{"formula": "monoclinic Na₃B₅O₈S", "sg": "P2₁/c", "xc": "DFT-r2SCAN", "electric field gradient (EFG) V_zz at sulfur nuclei [×10²¹ V/m²]": 9.60, "EFG asymmetry (S)": 0.76, "magnitude of the S quadrupole coupling constant [MHz]": 16.1, "highest zero-field quadrupole resonance frequency of the S nuclei [MHz]": 8.79}
{"formula": "tetragonal ZrPdGa₅", "sg": "P4/mmm", "xc": "DFT-r2SCAN", "electric field gradient (EFG) V_zz at zirconium nuclei [×10²¹ V/m²]": -4.43, "EFG asymmetry (Zr)": 0.00, "magnitude of the Zr quadrupole coupling constant [MHz]": 18.8, "highest zero-field quadrupole resonance frequency of the Zr nuclei [MHz]": 5.65, "electric field gradient (EFG) V_zz at palladium nuclei [×10²¹ V/m²]": -0.26, "EFG asymmetry (Pd)": 0.00}
{"formula": "hexagonal La₂CoGe₃", "sg": "P6/mmm", "xc": "DFT-r2SCAN", "electric field gradient (EFG) V_zz at cobalt nuclei [×10²¹ V/m²]": -8.14, "EFG asymmetry (Co)": 0.54, "magnitude of the Co quadrupole coupling constant [MHz]": 82.6, "highest zero-field quadrupole resonance frequency of the Co nuclei [MHz]": 17.2, "electric field gradient (EFG) V_zz at germanium nuclei [×10²¹ V/m²]": 9.12, "EFG asymmetry (Ge)": 0.18}
{"formula": "rhombohedral ordered Sr₀.₅Ca₀.₅InBr₃", "sg": "R3", "xc": "r²SCAN+rVV10", "electric field gradient (EFG) V_zz at strontium nuclei [×10²¹ V/m²]": 1.89, "EFG asymmetry (Sr)": 0.00, "magnitude of the Sr quadrupole coupling constant [MHz]": 13.9, "highest zero-field quadrupole resonance frequency of the Sr nuclei [MHz]": 2.32, "electric field gradient (EFG) V_zz at calcium nuclei [×10²¹ V/m²]": 0.51, "EFG asymmetry (Ca)": 0.00}
{"formula": "triclinic C₁₅H₆F₃NO₆S", "sg": "P-1", "xc": "r²SCAN+rVV10", "electric field gradient (EFG) V_zz at nitrogen nuclei [×10²¹ V/m²]": -7.73, "EFG asymmetry (N)": 0.20, "magnitude of the N quadrupole coupling constant [MHz]": 3.82, "highest zero-field quadrupole resonance frequency of the N nuclei [MHz]": 3.06, "electric field gradient (EFG) V_zz at sulfur nuclei [×10²¹ V/m²]": 7.33, "EFG asymmetry (S)": 0.50}
{"formula": "hexagonal GdAgSi", "sg": "P-62m", "xc": "DFT-r2SCAN", "electric field gradient (EFG) V_zz at gadolinium nuclei [×10²¹ V/m²]": 7.83, "EFG asymmetry (Gd)": 0.43, "magnitude of the Gd quadrupole coupling constant [MHz]": 240, "highest zero-field quadrupole resonance frequency of the Gd nuclei [MHz]": 124, "electric field gradient (EFG) V_zz at silver nuclei [×10²¹ V/m²]": -1.67, "EFG asymmetry (Ag)": 0.21}
{"formula": "monoclinic RbHg₂PaBr₆", "sg": "P2₁/c", "xc": "r²SCAN+rVV10", "electric field gradient (EFG) V_zz at rubidium nuclei [×10²¹ V/m²]": -0.79, "EFG asymmetry (Rb)": 0.25, "magnitude of the Rb quadrupole coupling constant [MHz]": 2.54, "highest zero-field quadrupole resonance frequency of the Rb nuclei [MHz]": 1.28, "electric field gradient (EFG) V_zz at protactinium nuclei [×10²¹ V/m²]": 4.90, "EFG asymmetry (Pa)": 0.41}
{"formula": "orthorhombic LaNi₂Ga₃", "sg": "Cmcm", "xc": "DFT-r2SCAN", "electric field gradient (EFG) V_zz at lanthanum nuclei [×10²¹ V/m²]": -12.5, "EFG asymmetry (La)": 0.42, "magnitude of the La quadrupole coupling constant [MHz]": 62.2, "highest zero-field quadrupole resonance frequency of the La nuclei [MHz]": 13.1, "electric field gradient (EFG) V_zz at nickel nuclei [×10²¹ V/m²]": -1.69, "EFG asymmetry (Ni)": 0.38}
{"formula": "tetragonal HgSbF₆", "sg": "P4₂/mcm", "xc": "DFT-r2SCAN", "electric field gradient (EFG) V_zz at antimony nuclei [×10²¹ V/m²]": 1.34, "EFG asymmetry (Sb)": 0.12, "magnitude of the Sb quadrupole coupling constant [MHz]": 17.5, "highest zero-field quadrupole resonance frequency of the Sb nuclei [MHz]": 5.25}
{"formula": "monoclinic Ca₆Sb₂PS", "sg": "P2₁/c", "xc": "r²SCAN+rVV10", "electric field gradient (EFG) V_zz at antimony nuclei [×10²¹ V/m²]": -6.22, "EFG asymmetry (Sb)": 0.52, "magnitude of the Sb quadrupole coupling constant [MHz]": 81.7, "highest zero-field quadrupole resonance frequency of the Sb nuclei [MHz]": 23.4, "electric field gradient (EFG) V_zz at phosphorus nuclei [×10²¹ V/m²]": -2.27, "EFG asymmetry (P)": 0.81}
{"formula": "tetragonal Pd₁₂Al₃Bi", "sg": "P4/mmm", "xc": "DFT-r2SCAN", "electric field gradient (EFG) V_zz at bismuth nuclei [×10²¹ V/m²]": 13.0, "EFG asymmetry (Bi)": 0.00, "magnitude of the Bi quadrupole coupling constant [MHz]": 133, "highest zero-field quadrupole resonance frequency of the Bi nuclei [MHz]": 22.1}
{"formula": "tetragonal ordered Mg₀.₂Hg₀.₈S", "sg": "I-4m2", "xc": "r²SCAN+rVV10", "electric field gradient (EFG) V_zz at magnesium nuclei [×10²¹ V/m²]": 0.66, "EFG asymmetry (Mg)": 0.00, "magnitude of the Mg quadrupole coupling constant [MHz]": 3.17, "highest zero-field quadrupole resonance frequency of the Mg nuclei [MHz]": 0.952}
{"formula": "monoclinic PdAu₆Al₂", "sg": "C2/m", "xc": "DFT-r2SCAN", "electric field gradient (EFG) V_zz at palladium nuclei [×10²¹ V/m²]": -4.44, "EFG asymmetry (Pd)": 0.38, "magnitude of the Pd quadrupole coupling constant [MHz]": 70.8, "highest zero-field quadrupole resonance frequency of the Pd nuclei [MHz]": 20.7, "electric field gradient (EFG) V_zz at aluminum nuclei [×10²¹ V/m²]": 1.28, "EFG asymmetry (Al)": 0.77}
{"formula": "tetragonal Ca₃CdON₂", "sg": "P4/mmm", "xc": "DFT-r2SCAN", "electric field gradient (EFG) V_zz at nitrogen nuclei [×10²¹ V/m²]": 6.37, "EFG asymmetry (N)": 0.00, "magnitude of the N quadrupole coupling constant [MHz]": 3.15, "highest zero-field quadrupole resonance frequency of the N nuclei [MHz]": 2.36}
{"formula": "hexagonal BaZnOTe", "sg": "P6₃mc", "xc": "r²SCAN+rVV10", "electric field gradient (EFG) V_zz at barium nuclei [×10²¹ V/m²]": 18.0, "EFG asymmetry (Ba)": 0.00, "magnitude of the Ba quadrupole coupling constant [MHz]": 102, "highest zero-field quadrupole resonance frequency of the Ba nuclei [MHz]": 51.2, "electric field gradient (EFG) V_zz at zinc nuclei [×10²¹ V/m²]": -7.54, "EFG asymmetry (Zn)": 0.00}
{"formula": "tetragonal BaCd₂Ge₂", "sg": "I4/mmm", "xc": "DFT-r2SCAN", "electric field gradient (EFG) V_zz at germanium nuclei [×10²¹ V/m²]": 7.34, "EFG asymmetry (Ge)": 0.00, "magnitude of the Ge quadrupole coupling constant [MHz]": 34.8, "highest zero-field quadrupole resonance frequency of the Ge nuclei [MHz]": 5.80}